DFT results

| formula | system | method | remark | result |
|---|---|---|---|---|
| methylated a-SiO2 slab modeling SiOCH, bearing 2.8 Si-CH3 groups and 1.4 OH groups per nm² | reaction [C2H3O2]* + CoCp(CO)2 → [C2H3O2]Co(C5H5)(CO)* + CO (CoCp(CO)2 = dicarbonyl(cyclopentadienyl)cobalt) at a full inhibitor layer of acetic acid (bound by AcOH + OH* → C2H3O2* + H2O; 0.7 per nm²), supercell area 1.45 nm², p_gas = 10 Pa | transition-state theory on HSE06-D3(BJ)//r2SCAN+rVV10 | not checked against measurements; its electronic state is in doubt; one patch of a glass that a learned potential made; the slab may have a lower form; with estimated vibrations | log10 of the first-order rate constant for reaction of the adsorbed species, in s⁻¹, at 250 °C -5.6 |
| bare TiN(100) | reaction Ru(acac)2(CO)2 → C12H13O6Ru* + H* (by C-H scission, with the H going to the surface's N; Ru(acac)2(CO)2 = bis(acetylacetonato)dicarbonylruthenium), 1.78 nm² cell, gas at 10 Pa | transition-state theory on optB88-vdW//r2SCAN+rVV10 | r2SCAN+rVV10 missed its lab check on sticking probabilities; the adsorbed molecule has a nearly broken bond | Arrhenius activation energy at 250 °C, relative to the adsorbed state 1.37 eV; log10 of the first-order rate constant for reaction of the adsorbed species, in s⁻¹, at 250 °C -2.4; log10 of the site-normalized forward reaction rate in s⁻¹ at 250 °C, treating the reaction as irreversible -2.4 |
| a-HfO2 slab with 6.7 surface OH per nm² | (cyclopentadienyl)trimethoxohafnium adsorbed on a full inhibitor layer of (dimethylamino)trimethylsilane (bound by SiMe3(NMe2) + H* → SiC3H9* + C2H7N; 2.5 per nm²), less one molecule per cell,, cell footprint 1.19 nm² | transition-state theory on rev-vdW-DF2//r2SCAN+rVV10 | not checked against measurements; one patch of a glass that a learned potential made; with estimated vibrations | activation energy for molecular desorption from the Arrhenius equation at 250 °C 1.15 eV; log10 of the molecular desorption rate constant in s⁻¹ at 150 °C 9.5; log10 of the molecular desorption rate constant in s⁻¹ at 250 °C 12.1 |
| bare Mo(110) | reaction [C12H28NSi]* + Mo(CO)6 → [C12H28NSi]Mo(CO)5* + CO at a full inhibitor layer of (dimethylamino)dimethyl(octyl)silane (bound by SiMe2(nOct)(NMe2) → SiC12H28N* + ½ H2; 2.6 per nm²), 1.54 nm² cell | optB88-vdW//r2SCAN+rVV10 | not checked against measurements; from a constrained structure, not a true saddle; its electronic state is in doubt | ETS − E(separated reactants) 0.92 eV; Ea from the adsorbed state 1.70 eV |
| bare W(110) | reaction [C6H6N]* + WF6 → F* + [C6H6N]WF5* at a full inhibitor layer of aniline (bound by aniline → C6H6N* + ½ H2; 2.7 per nm²), 1.48 nm² cell, gas at 10 Pa | transition-state theory on optB88-vdW//r2SCAN+rVV10 | not checked against measurements; from a constrained structure, not a true saddle; the adsorbed precursor is ionized, so this holds only at about one per cell; the product can fall back, so it assumes a further step that takes 1 s; with estimated vibrations | lg(r_net / s⁻¹) per site, competing pathways excluded, T = 250 °C -4.6; lg(r_net / s⁻¹) per site, competing pathways excluded, T = 400 °C -6.4; lg(r_net / s⁻¹) per site, competing pathways excluded, T = 550 °C -7.6 |
| a-Al2O3 slab with 7.2 surface OH per nm² | reaction Mo(CO)6 → Mo(CO)5* + CO at a full inhibitor layer of octylphosphonic acid (bound by OctPO3H2 → OctPO3H2*; 4.5 per nm²), supercell area 1.11 nm², p_gas = 10 Pa | transition-state theory on ωB97M-V//r2SCAN+rVV10 | not checked against measurements; a structure isn't fully relaxed; from a constrained structure, not a true saddle; one patch of a glass that a learned potential made; the final products' energy is unknown; the reference layer relaxed to a lower form; the slab has a lower form; with estimated vibrations | lg(r_net / s⁻¹) per site, competing pathways excluded, T = 150 °C -73.9; lg(r_net / s⁻¹) per site, competing pathways excluded, T = 250 °C -59.9; lg(r_net / s⁻¹) per site, competing pathways excluded, T = 350 °C -50.3 |
| Ru(0001) (clean surface) | bis(acetylacetonato)dicarbonylruthenium adsorbed on a full inhibitor layer of acetylacetone (enol) (bound by Hacac → C5H7O2* + ½ H2; 2.5 per nm²), less one molecule per cell,, cell footprint 1.57 nm² | transition-state theory on optB88-vdW//r2SCAN+rVV10 | not checked against measurements; with estimated vibrations | activation energy for molecular desorption from the Arrhenius equation at 250 °C 1.54 eV; log10 of the molecular desorption rate constant in s⁻¹ at 150 °C 2.0; log10 of the molecular desorption rate constant in s⁻¹ at 250 °C 5.5; log10 of the molecular desorption rate constant in s⁻¹ at 350 °C 7.9 |
| Si(100)-(2×1), with one H on each dimer atom, carrying the product of Mo(C6H6)2 → Mo(C6H6)* + C6H6 | H2 adsorbed, 1.18 nm² cell | r2SCAN+rVV10 | a bond of the adsorbed molecule is much longer than in the gas; the precursor's own reaction is doubtful | shortest adsorbate–surface H–Mo distance (H of the adsorbate, Mo of the surface) 1.77 Å; largest adsorption-induced H–H bond stretch in the molecule 22 % |